Calculated properties

We ran r2SCAN+U on NaMnAlO₃ (space group R3m) and found that its magnetization M is 0.00 Bohr magnetons per atom.
We ran r2SCAN+U on Fe2OF4 (space group Pmma) and found that its magnetization M is 0.00 Bohr magnetons per atom.
When Mg₅Fe₃H₂₀ (space group Cm) is calculated with DFT-r2SCAN, the magnetization M is 0.00 Bohr magnetons per atom.
When Mg2Ge2O4(O2) (space group C2) is calculated with DFT-r2SCAN, the magnetization M is 0.00 Bohr magnetons per atom.
When Ga₂B₃ (space group P1̄) is calculated with DFT-r2SCAN, the magnetization M is 0.00 Bohr magnetons per atom.
When TeSe₂ (space group C2) is calculated with r2SCAN+rVV10, the magnetization M is 0.00 Bohr magnetons per atom.
When Ga₂SiS₅ (space group P1̄) is calculated with r2SCAN+rVV10, the magnetization M is 0.00 Bohr magnetons per atom.
We ran r2SCAN+rVV10 on Y4O5 (space group C2) and found that its magnetization M is 0.00 Bohr magnetons per atom.
We ran DFT-r2SCAN on Ti₃C (space group Cm) and found that its magnetization M is 0.00 Bohr magnetons per atom.
When LaMo₃N₅ (space group P2₁) is calculated with DFT-r2SCAN, the magnetization M is 0.00 Bohr magnetons per atom.
When SrCuSb₂O₅ (space group P1̄) is calculated with DFT-r2SCAN, the magnetization M is 0.00 Bohr magnetons per atom.
We ran r2SCAN+rVV10 on GaSb₃O₆ (space group R3c) and found that its magnetization M is 0.00 Bohr magnetons per atom.
When K₂NbSe₃ (space group P6₃/mcm) is calculated with r2SCAN+rVV10 (remark: the magnetic order is undecided), the magnetization M is 0.17 Bohr magnetons per atom.
We ran DFT-PBEsol on Ti2MnCuAl4 (space group P4/mmm) and found that its magnetization M is 0.00 Bohr magnetons per atom.
When Zr₅O₃ (space group Pmc2₁) is calculated with DFT-r2SCAN, the magnetization M is 0.00 Bohr magnetons per atom.
We ran DFT-r2SCAN on Co₂Pt₃ (space group P3̄m1) and found that its magnetization M is 0.00 Bohr magnetons per atom.
When Li₄Pb₃Ni₃Nb₂O₁₆ (space group C2/m) is calculated with r2SCAN+U, the magnetization M is 0.00 Bohr magnetons per atom.
We ran DFT-r2SCAN on Zr₄MoC₅ (space group R3̄m) and found that its magnetization M is 0.00 Bohr magnetons per atom.
We ran r2SCAN+U on Zn2FeScO5 (space group Pm) and found that its magnetization M is 0.00 Bohr magnetons per atom.
When Sc₄MnRuIn₂ (space group P4/mmm) is calculated with DFT-r2SCAN, the magnetization M is 0.00 Bohr magnetons per atom.
We ran DFT-r2SCAN on Mg₂Sn₃O₈ (space group P6₃mc) and found that its magnetization M is 0.00 Bohr magnetons per atom.
We ran DFT-r2SCAN on Li2B3O4N (space group Cmc21) and found that its magnetization M is 0.00 Bohr magnetons per atom.
We ran DFT-r2SCAN on Ga₂B (space group C2/c) and found that its magnetization M is 0.00 Bohr magnetons per atom.
When Fe₃SbO₆ (space group P3̄) is calculated with r2SCAN+U+rVV10, the magnetization M is 0.00 Bohr magnetons per atom.
When WSeF₂ (space group Cmme) is calculated with r2SCAN+U+rVV10, the magnetization M is 0.00 Bohr magnetons per atom.
We ran DFT-r2SCAN on Fe3CoN (space group P4/mmm) and found that its magnetization M is 1.96 Bohr magnetons per atom.
We ran r2SCAN+U+rVV10 on MnFe₃In₄O₁₂ (space group P2₁/m) and found that its magnetization M is 0.00 Bohr magnetons per atom.
When Ba2AgC (space group P1) is calculated with DFT-r2SCAN (remark: the magnetic order is undecided), the magnetization M is 0.02 Bohr magnetons per atom.
We ran r2SCAN+rVV10 on Ag₂ZnSnS₃ (space group C2) and found that its magnetization M is 0.00 Bohr magnetons per atom.
We ran r2SCAN+rVV10 on W₉Se₁₃S₁₇ (space group P1) and found that its magnetization M is 0.00 Bohr magnetons per atom.
We ran DFT-r2SCAN on B2 IrGa and found that its magnetization M is 0.00 Bohr magnetons per atom.
When LaSn3Si3 (space group P3) is calculated with DFT-r2SCAN, the magnetization M is 0.00 Bohr magnetons per atom.